Y5Ge2Sb2 (Cmce) by r2SCAN+rVV10 → bulk modulus 69 GPa
AgRhSc2 (P4/mmm, no. 123) by r2SCAN meta-GGA → bulk modulus 110 GPa
GaZnAu2Ba (I-4m2, no. 119) by r2SCAN meta-GGA → bulk modulus 64 GPa
Al3MoSc2 (R-3m, no. 166) by r2SCAN meta-GGA → bulk modulus 113 GPa
V5Cr4Au (P4/mmm) by r2SCAN meta-GGA → bulk modulus 135 GPa
LaYSb (P4/nmm) by r2SCAN+rVV10 → bulk modulus 61 GPa
Al7Zn2Ca3 (R-3m, no. 166) by r2SCAN meta-GGA → bulk modulus 66 GPa
β-BBO (BBO) by r2SCAN meta-GGA → bulk modulus 56 GPa; vs experiment: bulk modulus 60.6 GPa (β)